DFT results

LiB6S3 (space group C2/m) was studied in GGA-PBE, where its magnetic moment equals 0.00 μB per atom.